At the RPBE level, cubic BAs [F-43m] (relaxed [100] tensile loading at a fixed hydrostatic pressure of 8 GPa, with the pressurized crystal as the stress and strain reference) shows a true tensile stress at 30% strain of 55.7 GPa, a true tensile stress at 32.5% strain of 55.7 GPa and a true tensile stress at 35% strain of 54.1 GPa. According to r²SCAN, AlAs [F-43m] (in tension along [221], other stresses relaxed) has a true tensile stress at 1% strain of 1.27 GPa, a true tensile stress at 2.5% strain of 3.12 GPa, a true tensile stress at 5% strain of 5.98 GPa, a true tensile stress at 7.5% strain of 8.52 GPa, a true tensile stress at 10% strain of 10.7 GPa and a true tensile stress at 12.5% strain of 12.5 GPa. According to RPBE, an ordered alloy with S substituting for 1 of 16 Si atoms in Si [Fd-3m] (R3m Si15S cell, zero net charge, [111] tensile loading, transverse and shear stresses relaxed) (remark: the cell distorts with no load, and only one orientation of that was followed; a metastable form, as the cell has a lower one with no load) has a true tensile stress at 1% strain of 1.37 GPa, a true tensile stress at 2.5% strain of 3.34 GPa, a true tensile stress at 5% strain of 6.39 GPa and a true tensile stress at 7.5% strain of 9.07 GPa. According to r²SCAN, cubic NbN [Fm-3m] (relaxed [111] tensile loading at a fixed hydrostatic pressure of 4 GPa, with the pressurized crystal as the stress and strain reference) (remark: in r2SCAN the structure is unstable, or nearly so, even before it's strained) has a true tensile stress at 45% strain of 103.9 GPa, a true tensile stress at 47.5% strain of 105.5 GPa, a true tensile stress at 50% strain of 106.3 GPa, a true tensile stress at 52.5% strain of 106.5 GPa, a true tensile stress at 55% strain of 106.4 GPa and a true tensile stress at 57.5% strain of 105.6 GPa. At the PBEsol level, hexagonal TiB2 [P6/mmm] (structure type AlB2, tensile axis ∥ [0001], other σij = 0) shows a true tensile stress at 1% strain of 4.35 GPa, a true tensile stress at 2.5% strain of 10.6 GPa, a true tensile stress at 5% strain of 20.2 GPa, a true tensile stress at 7.5% strain of 28.8 GPa, a true tensile stress at 10% strain of 36.5 GPa and a true tensile stress at 12.5% strain of 43.1 GPa.